First-principles data

Cu2O(100) with 5.6 bridging OH per nm² (a model of copper's native oxide), carrying the product of O-H* + Ru(EtCp)(dmpd) → O-Ru(EtCp)* + Hdmpd, reaction Ru(EtCp)* + H2 → RuH(EtCp)* + H* (with that H on an atom that held the fragment), in-plane cell area 1.43 nm² by r2SCAN+rVV10 (remark: the precursor's own reaction is doubtful) => d_TS(H–O) of the bond formed in the reaction 1.57 angstrom, d_TS(Ru–H) of the bond formed in the reaction 1.79 angstrom, transition-state distance of the cleaved H-H bond 0.89 angstrom, lower limit on the imaginary-mode wavenumber at the TS 403 1/cm, zero-point correction to the TS energy referenced to the separated reactants 0.10 eV
amorphous Al2O3 with 7.2 OH per nm², reaction C8H11O3Si* + H* → C8H12O3Si at a full inhibitor layer of trimethoxy(phenyl)silane (bound by SiPh(OMe)3 + H* → SiC8H11O2* + CH4O; 1.8 per nm²), 1.11 nm² cell by r2SCAN+rVV10 (remark: one patch of a glass that a learned potential made; the slab has a lower form) => d_TS(H–O) of the bond formed in the reaction 1.10 angstrom, d_TS(O–H) of the bond cleaved in the reaction 1.36 angstrom, d_TS(O–Al) of the bond cleaved in the reaction 2.03 angstrom, lower limit on the imaginary-mode wavenumber at the TS 228 1/cm, ZPVE contribution to the activation energy -0.09 eV
(1̄11) facet of monoclinic HfO₂ bearing 2.3 terminal and 2.3 bridging hydroxyl (OH) groups per square nanometer, reaction C3H9OSi* + H* → C3H10OSi at a full inhibitor layer of (dimethylamino)trimethylsilane (bound by SiMe3(NMe2) + H* → SiC3H9* + C2H7N; 3.1 per nm²), in-plane cell area 1.31 nm² by r2SCAN+rVV10 => d_TS(H–O) of the bond formed in the reaction 1.20 angstrom, d_TS(O–H) of the bond cleaved in the reaction 1.31 angstrom, d_TS(O–Hf) of the bond cleaved in the reaction 2.50 angstrom, lower limit on the imaginary-mode wavenumber at the TS 1079 1/cm, ZPVE contribution to the activation energy -0.14 eV
amorphous MoO₃ with 4.1 OH/nm² (model of the native oxide on Mo), reaction C4H12NOSi* + H2 → C4H13NOSi + H* at a full inhibitor layer of bis(dimethylamino)dimethylsilane (bound by SiMe2(NMe2)2 + H* → SiC4H12N* + C2H7N; 2.0 per nm²), in-plane cell area 1.46 nm² by r2SCAN+rVV10 (remark: one patch of a glass that a learned potential made) => d_TS(H–O) of the bond formed in the reaction 1.24 angstrom, d_TS(H–Mo) of the bond formed in the reaction 1.86 angstrom, transition-state distance of the cleaved H-H bond 1.00 angstrom, lower limit on the imaginary-mode wavenumber at the TS 1271 1/cm
pristine Ru(0001), reaction C2F3O2* + H2O → CF3COOH + OH* at a full inhibitor layer of CF3COOH (bound by CF3COOH → C2O2F3* + ½ H2; 6.3 per nm²), in-plane cell area 1.57 nm² by r2SCAN+rVV10 => d_TS(H–O) of the bond formed in the reaction 1.01 angstrom, d_TS(O–H) of the bond cleaved in the reaction 1.80 angstrom, O-Ru interatomic distance at the TS geometry (shorter of two bonds broken in the reaction) 2.15 angstrom, longer of the two scissile O–Ru bond lengths in the TS geometry 2.23 angstrom, lower limit on the imaginary-mode wavenumber at the TS 508 1/cm, zero-point correction to the TS energy referenced to the separated reactants 0.07 eV
pristine Cu(111), reaction C2F3O2* + H2 → CF3COOH + H* at a full inhibitor layer of CF3COOH (bound by CF3COOH → C2O2F3* + ½ H2; 6.1 per nm²), in-plane cell area 1.48 nm² by r2SCAN+rVV10 => d_TS(H–O) of the bond formed in the reaction 1.09 angstrom, transition-state distance of the cleaved H-H bond 1.22 angstrom, O-Cu interatomic distance at the TS geometry (min. of 3 bonds broken in the reaction) 2.10 angstrom, longest oxygen–copper distance in the transition state among the 3 such bonds broken in the reaction 2.92 angstrom, lower limit on the imaginary-mode wavenumber at the TS 593 1/cm, zero-point correction to the TS energy referenced to the separated reactants 0.09 eV
clean (100)-oriented TiN surface, reaction C4H10O3P* + H2O → BuPO3H2 + OH* at a full inhibitor layer of butylphosphonic acid (bound by BuPO3H2 → PC4H10O3* + ½ H2; 5.6 per nm²), in-plane cell area 1.78 nm² by r2SCAN+rVV10 => d_TS(H–O) of the bond formed in the reaction 1.08 angstrom, d_TS(O–H) of the bond cleaved in the reaction 1.30 angstrom, O-Ti interatomic distance at the TS geometry (shorter of two bonds broken in the reaction) 2.09 angstrom, longer of the two scissile O–Ti bond lengths in the TS geometry 3.60 angstrom, lower limit on the imaginary-mode wavenumber at the TS 405 1/cm, zero-point correction to the TS energy referenced to the separated reactants 0.05 eV
β-Si3N4(0001) with 6.0 OH and 6.0 NH per nm², carrying the product of O-H* + Ru(PhEt)(Et-chd) → O-Ru(PhEt)(Et-chd·H)*, reaction Ru(PhEt)(Et-chd·H)* + H2 → RuH(PhEt)(Et-chd·H)* + H* (with that H on an atom that held the fragment), in-plane cell area 1.50 nm² by r2SCAN+rVV10 (remark: the slab has a lower form) => d_TS(H–O) of the bond formed in the reaction 1.90 angstrom, d_TS(Ru–H) of the bond formed in the reaction 2.33 angstrom, transition-state distance of the cleaved H-H bond 0.77 angstrom, lower limit on the imaginary-mode wavenumber at the TS 327 1/cm
a-WO₃ (4.1 OH nm⁻²), modelling the native oxide of tungsten, bearing the surface product of O-H* + MoO₂Br₂ → O-MoO₂Br* + HBr, reaction MoO2Br* + H2 → (MoO2Br·H2)* (with its H-H bond parted), in-plane cell area 1.46 nm² by r2SCAN+rVV10 (remark: one patch of a glass that a learned potential made) => H-O distance at the transition state (a bond that the reaction forms, shorter of two) 1.25 Å, H-O distance at the transition state (a bond that the reaction forms, longer of two) 1.32 Å, transition-state distance of the cleaved H-H bond 1.05 angstrom, lower limit on the imaginary-mode wavenumber at the TS 1681 1/cm